DFT results

Within r²SCAN, Mn₈Ga₃Ge (Amm2, #38) is found to have a density of 6.391 g/cm³, a mean distance to the nearest neighbour of 2.588 Å, a lattice constant a of 5.299 Å, a lattice constant b of 5.296 Å, a lattice constant c of 13.36 Å and a mean distance from Ge to its 9 nearest neighbours of 2.644 Å.
Co₄AlB (I422, #97) was studied in r²SCAN, where its density equals 7.400 g/cm³, its mean distance to the nearest neighbour equals 2.254 Å, its mean distance from B to its 10 nearest neighbours equals 2.262 Å and its mean distance from Al to its 10 nearest neighbours equals 2.262 Å.
PtPdSeS₃ (Cm, #8) was studied in r2SCAN+D3(BJ), where its density equals 6.524 g/cm³, its mean distance to the nearest neighbour equals 2.398 Å, its lattice constant a equals 11.26 Å, its lattice constant b equals 3.560 Å, its lattice constant c equals 6.156 Å and its β of the conventional cell equals 100.5 °.
Within r²SCAN, Ni₂Cu₂AlIn₂ (Amm2, #38) is found to have a density of 8.433 g/cm³, a mean distance to the nearest neighbour of 2.581 Å, a lattice constant a of 4.364 Å, a lattice constant b of 4.362 Å, a lattice constant c of 20.73 Å and a mean distance from Al to its 14 nearest neighbours of 2.800 Å.
Within r²SCAN, ordered Au₄Si₀.₅Ge₀.₅O₄ (P4̄, #81) is found to have a density of 10.88 g/cm³, a mean distance from Si to its 4 nearest neighbours of 1.647 Å and a mean distance from Ge to its 4 nearest neighbours of 1.780 Å.
ordered In₁.₅Ga₀.₅ScP₃ (C222, #21) was studied in HSE06, where its density equals 3.834 g/cm³, its mean distance to the nearest neighbour equals 2.485 Å, its lattice constant a equals 5.858 Å, its lattice constant b equals 17.71 Å, its lattice constant c equals 5.761 Å and its mean distance from Sc to its 4 nearest neighbours equals 2.556 Å.
Within r²SCAN, Hf₃ScZn₂Al₆ (R3m, #160) is found to have a density of 7.146 g/cm³, a mean distance to the nearest neighbour of 2.744 Å, a lattice constant a of 5.270 Å, a lattice constant c of 25.31 Å, a mean distance from Sc to its 16 nearest neighbours of 3.111 Å and a mean distance from Hf to its 16 nearest neighbours of 3.101 Å.
Within HSE06, ordered AgAlSe₁.₅S₀.₅ (C2, #5) is found to have a density of 4.694 g/cm³, a mean distance to the nearest neighbour of 2.391 Å, a lattice constant a of 12.25 Å, a lattice constant b of 5.975 Å, a lattice constant c of 5.902 Å and a β of the conventional cell of 118.0 °.